{"formula": "HfZrGe2O8", "sg": "I-4", "case": "-1.5% uniaxial strain along [110]", "xc": "GGA-PBE", "E_strain [meV per atom]": 2.081, "uniaxial stress (tension positive) [GPa]": -3.985}
{"formula": "C1 Mg1 Ni1", "sg": "P6_222", "xc": "GGA-PBE", "enthalpy of formation [eV per atom]": 0.31}
{"formula": "La1 Pd2 Si2", "sg": "I4/mmm", "case": "biaxially strained by +1.5% in the (001) plane", "xc": "CHGNet 0.3.0 (machine-learned potential)", "cell volume per atom [Å³ per atom]": 18.7}
{"formula": "Al2 Hf1 O6 Sr1", "sg": "I-42m", "xc": "LDA", "enthalpy of formation [eV per atom]": -3.42}
{"formula": "Hf2 Mo1 Ru3 Si3", "sg": "Amm2", "xc": "r²SCAN+rVV10", "remark": "doubtful: it includes the strain energy of another functional's geometry", "enthalpy of formation [eV per atom]": -0.79}
{"formula": "Li4 O6 Ta1 Y1", "sg": "C2", "xc": "GGA-PBE", "effective mass of electrons [m_0]": 0.85}
{"formula": "tantalum diselenide", "case": "sheet", "xc": "GGA-PBE", "mean density of states in a window of roughly ±0.2 eV centred on EF [states/eV per atom]": 0.795}
{"formula": "Al3 As1 P2", "sg": "Cm", "xc": "GGA-PBE", "cell volume per atom [Å³ per atom]": 21.8}